Calculated properties

Compound; Symmetry; Case; Functional; Remark; Result; experiment
Ta3VMn4Co8; Pm-3m; +1% (111) biaxial strain; PBEsol+DMFT; -; "max. long-lived d moment (PM state) 3.440 Bohr magnetons; highest instantaneous on-site magnetic moment of the d electrons 3.619 Bohr magnetons"; -
rock-salt SrO; Fm-3m; -; r2SCAN+D3(BJ); -; K0 96 GPa; bulk modulus 91 GPa (halite, 298 K, isothermal)
SrMg2As2O8; R-3; -; HSE06; -; heat of formation -2.21 eV/atom; -
HfZrTi2V2Ru2; P-4m2; in the unit cell of HfZrTi2Mn2Ru2; r2SCAN; doubtful; "isotropic shear modulus μ (Hill approximation) 83.45 GPa; Young's modulus E in the Hill approximation 219.5 GPa; single-crystal elastic constant C11 305.4 GPa; single-crystal elastic constant C12 154.4 GPa; single-crystal elastic constant C13 133.5 GPa; single-crystal elastic constant C33 328.0 GPa"; -